DFT results

Task: estimate the DFT (r2SCAN) result for Ru on one Ni site paired with O displaced from the center of a second, vacant Ni site in NiAl [Pm-3m] (CsCl-type structure, 108-site supercell, pair separation 4.34 Å, ideal site separation 4.96 Å, 1 shared host neighbour(s), O coordinated by 4 Al and 1 Ni).
Answer: change in the relaxation volume on pairing 0.0 Å³, largest displacement of a host atom 0.30 Å, Bader charge of Ru -2.97 e, shortest Ru-Al distance 2.50 Å, displacement of Ru off the lattice site 0.03 Å and Bader charge of O -1.72 e

Q: What does DFT (r2SCAN) give for the Cl-O complex (off-center substitutional Cl at the Ru site, interstitial O) in Ru [P63/mmc] (supercell of 96 sites, d(Cl–O) = 3.02 Å, no host neighbors in common, CN(Cl–Ru) = 3, CN(O–Ru) = 4)?
A: The change in the relaxation volume on pairing is 0.1 Å³, the largest displacement of a host atom is 0.38 Å, the Bader charge of Cl is -0.49 e, the shortest Cl-Ru distance is 2.30 Å, the displacement of Cl off the lattice site is 0.59 Å and the Bader charge of O is -0.97 e.

Q: What does DFT (r2SCAN) give for the substitutional Ta-F pair (both on Cu sites) in Cu [Fm-3m] (2.01 Å pair in a 108-site cell, parent sites 2.53 Å apart, 4 host atoms common to both first shells)?
A: The change in the relaxation volume on pairing is 0.9 Å³, the largest displacement of a host atom is 0.21 Å, the Bader charge of Ta is 1.39 e, the shortest Ta-Cu distance is 2.58 Å, the displacement of Ta off the lattice site is 0.18 Å and the Bader charge of F is -0.74 e.

Task: estimate the DFT (r2SCAN) result for the substitutional-interstitial Al-H pair (Al on the Rh site) in Rh [Fm-3m] (108-site supercell, pair separation 3.30 Å, 3 common host neighbors, H coordinated by 6 Rh).
Answer: change in the relaxation volume on pairing -0.1 Å³, largest displacement of a host atom 0.04 Å, Bader charge of Al 2.06 e, shortest Al-Rh distance 2.68 Å, displacement of Al off the lattice site 0.01 Å and Bader charge of H -0.08 e

Task: estimate the DFT (r2SCAN) result for the substitutional In-Mn pair (both on Ag sites) in Ag [Fm-3m] (5.05 Å pair in a 108-site cell, parent sites 5.03 Å apart, 2 host atoms common to both first shells).
Answer: change in the relaxation volume on pairing 0.4 Å³, largest displacement of a host atom 0.04 Å, Bader charge of In 0.46 e, shortest In-Ag distance 2.92 Å, displacement of In off the lattice site 0.00 Å and Bader charge of Mn 0.82 e

Task: estimate the DFT (r2SCAN) result for Cu on one Ir site paired with O displaced from the center of a second, vacant Ir site in Ir [Fm-3m] (supercell of 108 sites, pair distance 3.34 Å, ideal sites 3.85 Å apart, 2 shared host neighbours, O with 3 neighbouring Ir).
Answer: change in the relaxation volume on pairing 0.2 Å³, largest displacement of a host atom 0.11 Å, Bader charge of Cu 0.38 e, shortest Cu-Ir distance 2.70 Å, displacement of Cu off the lattice site 0.01 Å and Bader charge of O -0.79 e

Task: estimate the DFT (r2SCAN) result for the substitutional-interstitial W-N pair (W on the Mo site) in Mo [Im-3m] (supercell of 108 sites, pair distance 4.85 Å, 1 shared host neighbour, N with 6 neighbouring Mo).
Answer: change in the relaxation volume on pairing 0.0 Å³, largest displacement of a host atom 0.36 Å, Bader charge of W -0.12 e, shortest W-Mo distance 2.69 Å, displacement of W off the lattice site 0.12 Å and Bader charge of N -1.51 e